formula; case; method; remark; result
OH-terminated amorphous Al₂O₃ (7.2 OH nm⁻²); "reaction O-H* + MoCl5 → O-MoCl4* + HCl at a full inhibitor layer of (dimethylamino)trimethylsilane (bound by SiMe3(NMe2) + H* → SiC3H9* + C2H7N; 2.7 per nm²), less one molecule per cell,, surface cell area 1.11 nm²"; HSE06-D3(BJ)//r2SCAN+rVV10; "not checked against measurements; one patch of a glass that a learned potential made; the slab has a lower form"; "transition-state energy (relative to the separated reactants) -1.56 eV; activation barrier (from the adsorbed state) 0.01 eV; shift of the transition-state energy by the inhibitor (inhibited less uninhibited surface, each at its best site) -0.11 eV; reaction energy (from the separated reactants to the adsorbed products) -2.25 eV; reaction energy (from the separated reactants to the separated products) -1.78 eV"
the gas-phase ion-pair formation e⁻ + CrCl4 → CrCl3⁺ + Cl⁻ + e⁻; -; ωB97M-V//ωB97X-D3(BJ); not checked against measurements; thermochemical threshold energy at 0 K 9.13 eV
an intermediate of the gas-phase oxidative addition Co(CO)2(NO) + Si2H6 → Co(SiH3)2(CO)2(NO); singlet, with both the old and the new bonds; PBE0-D3(BJ)//ωB97X-D3(BJ); "not checked against measurements; spin-contaminated"; enthalpy at 298 K relative to the separated reactants -59.9 kJ/mol
Langmuir–Hinshelwood step H* + TiF₂* → TiF* + HF* over silicon-terminated C49-TiSi₂(021) (a < c < b cell); -; optB88-vdW//rev-vdW-DF2; "the same calculation in rev-vdW-DF2 missed its lab check; the surface itself rearranges; the saddle is only one stage's, and another may be higher; DFT didn't follow the whole path"; activation barrier from the separately adsorbed reactants 1.86 eV
gas-phase dissociative electron attachment e⁻ + SiF3(OtBu) → SiF3⁻ + OtBu; -; r2SCAN-D4//ωB97X-D3(BJ); not checked against measurements; thermochemical threshold energy at 0 K 3.03 eV
gaseous TiMe2⁻; doublet, anion of: dimethyltitanium; PBE0-D3(BJ)//ωB97X-D3(BJ); -; electronic energy of the quartet relative to the doublet 0.14 eV
bare Cu(111) surface; "RuO4 adsorbed on a full inhibitor layer of butylphosphonic acid (bound by BuPO3H2 → PC4H10O3* + ½ H2; 5.4 per nm²), less one molecule per cell,, at a gas pressure of 10 Pa, in a 1.48 nm² simulation cell"; transition-state theory on optB88-vdW//r2SCAN+rVV10; "not checked against measurements; it binds more strongly between the inhibitors; the adsorbed precursor is ionized, so this holds only at about one per cell; the reference layer relaxed to a lower form; with estimated vibrations"; log10 of the equilibrium fractional coverage by the intact molecule, ignoring reactions (250 °C) -4.6
4H-carborundum; iron replacing silicon (Fe(Si)), 4H polytype, charge +2, spin 1, on the hexagonal site of Si, about C3v symmetry, nucleus: Si with 4 C at 1.87 to 1.92 Å, 3.11 Å from the atom with the most spin, mean of 9 alike; r2SCAN on HSE06 geometries; "may be spin-contaminated; the isotropic part lacks core polarization"; "isotropic ²⁹Si hyperfine coupling a -12.0 MHz; axial ²⁹Si hyperfine coupling b (A∥ = a + 2b) -1.41 MHz"
reaction Ti(CH3CH(CH3)O)4* → Ti(CH3CH(CH3)O)3(CH3C(CH3)O)* + H* on Al-terminated Al3Ti(110); -; RPBE//rev-vdW-DF2; -; "activation barrier from the adsorbed reactant 1.80 eV; energy of the transition state relative to the gas-phase reactant 1.47 eV"
reaction Co(CO)* → Co* + CO* on Si-terminated CoSi2(111) precovered with 16.1 Si per nm²; supercell area of 1.12 nm²; harmonic transition-state theory on r2SCAN+rVV10//rev-vdW-DF2; "the same calculation in rev-vdW-DF2 missed its lab check on clean surfaces' barriers; the saddle has no imaginary mode on a rigid slab"; "log10 of the forward rate constant in s⁻¹ (200 °C) -7.1; log10 of the forward rate constant in s⁻¹ (300 °C) -3.6; log10 of the forward rate constant in s⁻¹ (400 °C) -1.2; log10 of the backward rate constant in s⁻¹ (300 °C, per site at unit coverages) 12.1"
Si(100)-(2×1) fully terminated by H–Si–Si–NH₂ dimers, all oriented the same way along the row; reaction N-H* + ZrCl4 → N-ZrCl3* + HCl (first ligand exchange), cell area 1.18 nm²; transition-state theory on RPBE//r2SCAN+rVV10; "r2SCAN+rVV10 missed its lab check on barriers; a higher saddle may lie on the way; the products lie above the transition state"; "log10 of the rate of crossing the barrier in s⁻¹ (from the gas at 1 Torr, per free site, 400 °C) -4.4; log10 of the rate constant of crossing the barrier in s⁻¹ (from the adsorbed state, 100 °C) 3.0; log10 of the rate constant of crossing the barrier in s⁻¹ (from the adsorbed state, 200 °C) 5.0; log10 of the rate constant of crossing the barrier in s⁻¹ (from the adsorbed state, 300 °C) 6.2; log10 of the rate constant of crossing the barrier in s⁻¹ (from the adsorbed state, 400 °C) 7.1"
wurtzite AlN with Zn on 16.7% of the cation sites and Ti on 16.7% of the cation sites; (0001) film at +2% biaxial strain, one quasi-random Al32Zn8Ti8N48 cell; GGA-PBEsol; not checked against measurements; "lattice constant a 3.232 Å; lattice constant c 4.934 Å"
polar orthorhombic (Pca21) Hf0.5Zr0.5O2 with Ge on 6.25% of the cation sites; (001) film at -3% biaxial strain, one quasi-random Hf15Zr15Ge2O64 cell; r2SCAN+rVV10; -; "effective coordination number of Ge 4.8; mean bond length of Ge 1.856 Å; effective coordination number of Hf 6.8; mean bond length of Hf 2.108 Å; effective coordination number of Zr 6.7; mean bond length of Zr 2.122 Å"
bilayer PtS₂ (antiparallel, AbC AcB stacking); under +2% biaxial strain, stacking listed bottom to top, anions in uppercase; HSE06 on r2SCAN+rVV10 geometries; not checked against measurements; "valence band maximum relative to the vacuum above (at 0.25 of the way from Γ to K) -6.385 eV; share of the valence band maximum on layer 1 from the bottom 53 %; share of the valence band maximum on layer 2 from the bottom 47 %; conduction band minimum relative to the vacuum above (at 0.50 of the way from Γ to M) -4.604 eV; share of the conduction band minimum on layer 1 from the bottom 42 %; share of the conduction band minimum on layer 2 from the bottom 58 %"
body-centered cubic columbium; rhenium–vacancy pair moving on the niobium sublattice, path: the lowest for long-range travel; GGA-PBEsol; "this method makes the host too soft in shear; this method missed its lab check"; "slope of the migration barrier with tensile biaxial strain in the (110) plane (minimum over orientations) -43 meV/%; slope of the migration barrier with tensile biaxial strain in the (110) plane (maximum over orientations) 41 meV/%; slope of the migration barrier with tensile strain under uniaxial stress along [100] -1 meV/%"
aqueous cleavage of the Si-P bond of SiH2(OH)-PH2 (a cluster model of phosphorus-doped silicon) by HF2⁻; plus 3 explicit H2O, etchant conc. 1 M, proceeding associatively; r2SCAN-D4/SMD//B3LYP-D4; "this method missed its lab check; rough, as its top isn't a saddle"; "Gibbs energy barrier at 25 °C (largest rise from the reactants or any minimum reached first) 43.3 kJ/mol; log10 of the Eyring rate per bond in s⁻¹ (25 °C, 1 mol/L of etchant) 5.2"